DFT results

## monoclinic TaVO$_{5}$ (tantalum vanadium oxide) (space group P2$_{1}$/m), shear strain of +1.2% between the [100] and [010] directions
PBE+D3(BJ) results
remark: doubtful: the cell may not be fully relaxed
average electron effective mass: 1.70 m_e

## BiSbS3 (space group C2), +1.2% biaxial strain in the (100) plane
r²SCAN results
average electron effective mass: 0.54 m_e

## rhombohedral ordered Ga$_{1.5}$Al$_{0.5}$O$_{3}$ (space group R3), biaxial ε$_{∥}$ = +1.6%, (0001) plane
r²SCAN results
average electron effective mass: 0.28 m_e

## thortveitite (scandium pyrosilicate), biaxial ε$_{∥}$ = +2%, (001) plane
GGA-PBEsol results
average electron effective mass: 2.03 m_e

## cubic ordered Sn$_{0.75}$Si$_{0.25}$C (space group P$\bar{4}$3m), under biaxial strain of +1% in the (001) plane, other dimensions fixed
MS2 results
remark: doubtful: the k-points may have missed a band edge, or a crossing of bands
average electron effective mass: 0.39 m_e

## monoclinic KInH$_{2}$O$_{2}$ (space group Pm)
r²SCAN results
average electron effective mass: 0.05 m_e

## trigonal Ga$_{2}$AlPAs$_{2}$ (space group P3m1), biaxial ε$_{∥}$ = +0.75%, (11$\bar{2}$0) plane
GGA-PBEsol results
average electron effective mass: 0.06 m_e

## InGaZnO4 (space group R3m)
GGA-PBEsol results
average electron effective mass: 0.17 m_e
experimental value: InGaZnO4 (amorphous): electron mass = 0.34 m_e

## SrBiO3 (space group P21/c), +4.5% biaxial strain in the (001) plane, other dimensions held
r²SCAN results
average electron effective mass: 0.38 m_e

## HgZnS2 (space group P3m1)
PBE+D3(BJ) results
average electron effective mass: 0.08 m_e

## Li2ScYS4 (space group C2/m), on the lattice of Li2ScBiS4
r²SCAN results
remark: doubtful
average electron effective mass: 0.58 m_e

## orthorhombic RbLiTa$_{2}$O$_{6}$ (rubidium lithium tantalum oxide) (space group Pmm2)
GGA-PBEsol results
average electron effective mass: 0.46 m_e

## tetragonal Pb$_{2}$HfTiO$_{6}$ (lead hafnium titanium oxide) (space group P4/mmm)
LDA results
remark: doubtful
average electron effective mass: 0.72 m_e

## chalcopyrite magnesium silicon diphosphide
SCAN results
average electron effective mass: 0.35 m_e

## Ruddlesden-Popper Sr$_{2}$ZrO$_{4}$ (space group I4/mmm), biaxial ε$_{∥}$ = +1.6%, (001) plane
revTPSS results
remark: doubtful
average electron effective mass: 0.54 m_e

## rhombohedral LuIn$_{3}$O$_{6}$ (lutetium indium oxide) (space group R3)
GGA-PBE results
average electron effective mass: 0.23 m_e